Simulation summary

Y₅Zr₄Co₄ (space group I4/m)
functional: r2SCAN+SOC
magnetocrystalline anisotropy constant: 0.020 MJ/m³
magneto-crystalline anisotropy energy E_MCA: 0.0092 meV per magnetic atom

HfGeO₄ (space group I4₁/a), point defect Hf_Ge, at the chemical potential limit most favorable to the defect
functional: r2SCAN with HSE06 band edges
remark: further charges may be stable
defect formation energy ΔHD,q (q = 0, EF = EV): 0.65 eV

chalcopyrite MgSnAs₂ (space group I-42d)
functional: r2SCAN+rVV10
Mg RMS displacement per axis at 0 K: 0.061 Å
Sn RMS displacement per axis at 0 K: 0.040 Å
As RMS displacement per axis at 0 K: 0.045 Å

Cu₂MnTiS₄ (space group I-42m)
functional: r2SCAN+SOC
magnetocrystalline anisotropy constant: 0.0081 MJ/m³
magneto-crystalline anisotropy energy E_MCA: 0.0078 meV per magnetic atom

TaON (space group C2/m), point defect O_N, Wyckoff 4i, x = 0.05, y = 0, z = 0.86, growth conditions giving the defect its lowest formation energy
functional: r2SCAN with HSE06 band edges
remark: further charges may be stable
E_form (EF at midgap): -1.02 eV

Ca5BiP2 (space group I4/mcm)
functional: r2SCAN+rVV10
hull distance: 0.0 meV/atom
crystal binding energy relative to isolated atoms: 3.83 eV per atom
energy of formation including the spin-orbit interaction: -1.234 eV per atom

MnSi (space group P21/c)
functional: r2SCAN+SOC
orbital moment μL of Mn for spins parallel to [0.88 0 1]: 0.028 μB
Mn orbital magnetic moment (spin quantization axis along b): 0.027 μB

Sr2CaS3 (space group P-3m1), holes
functional: r2SCAN+SOC
(S²σ/τ)_max at T = 600 K: 29 ×10¹⁰ W/(m K² s)
(S²σ/τ)_max at T = 900 K: 48 ×10¹⁰ W/(m K² s)

Zr₅Fe₄Pd (space group P4/mmm)
functional: r2SCAN+SOC
magnetocrystalline anisotropy constant: 0.30 MJ/m³
magneto-crystalline anisotropy energy E_MCA: 0.081 meV per magnetic atom

Ba₃MgIrO₆ (space group R-3c)
functional: DFT (r2SCAN)
absolute local spin moment on Ir including SOC: 0.16 μB
total ms (with SOC): 0.32 μB per formula unit

LaScMn₂Si₂C (space group Cm)
functional: r2SCAN+SOC
orbital moment μL of Sc for spins parallel to [0.62 0 1]: 0.003 μB
Sc orbital magnetic moment (spin quantization axis along b): 0.000 μB

Ca₃SnTe₄ (space group P4/mmm)
functional: r2SCAN+SOC
remark: The undoped crystal's own electrons and holes change the coefficient by 10 μV/K or more up to 10¹⁸ per cm³ at 900 K, and the second set's often at heavier doping and lower temperature too. Those values hang on the gap, and on giving electrons and holes the same relaxation time. r2SCAN usually makes a gap too narrow. HSE06 gives these bands a gap of 0.86 eV
intrinsic σ/τ along the a axis at 300 K: 1.4e-05 ×10¹⁸ per Ω m s
conductivity-to-relaxation-time ratio (undoped, c direction, 300 K): 9.5e-08 ×10¹⁸ per Ω m s

BiPdSbO₆ (space group P-31c)
functional: r2SCAN+SOC
remark: The undoped crystal's own electrons and holes change the coefficient by 10 μV/K or more up to 10¹⁸ per cm³ at 900 K, and the second set's often at heavier doping and lower temperature too. Those values hang on the gap, and on giving electrons and holes the same relaxation time. r2SCAN usually makes a gap too narrow. HSE06 gives these bands a gap of 2.10 eV
intrinsic Saa(600 K): -153 μV K⁻¹
thermoelectric power of the undoped crystal parallel to the c axis at 600 K: -71 μV K⁻¹

alpha-Bi₂Se₃
functional: HSEsol
formation energy per atom: -0.40 eV per atom
experiment: formation enthalpy -139.95 kJ/mol

AgRhIrO₆ (space group P-31c), 193Ir Mössbauer spectrum
functional: DFT (r2SCAN)
Ir Mössbauer ΔEQ: 0.69 mm/s
Vzz at the Ir nucleus: 4.40 ×10²¹ V/m²
EFG asymmetry parameter η at the Ir site: 0.29

Cs₂CuVCl₆ (space group P-3m1)
functional: r2SCAN+SOC
orbital magnetic moment of copper with spins along c: 0.009 μB